{"formula": "RuMg₂H₄", "sg": "Cmcm, no. 63", "case": "Mn incorporated on the Ru sublattice (Mn(Ru)), 1 out of 8", "xc": "PET-OMat-S (machine-learned potential)", "substitution energy [eV]": 1.32}
{"formula": "CdPbSeTe", "sg": "R3m, no. 160", "case": "S incorporated on the Te sublattice (S(Te)), 1 out of 7", "xc": "HSE06", "remark": "doubtful: it includes the strain energy of another functional's geometry", "substitution energy [eV]": -0.05}
{"formula": "KNO2", "sg": "P21/c", "case": "(010) surface, 9.5 Å film", "xc": "PBEsol", "surface energy [J/m2]": 0.21}
{"formula": "Na2CN2", "sg": "C2/m", "case": "(010) surface, 19.8 Å film", "xc": "HSE06", "ionization energy [eV]": 5.04}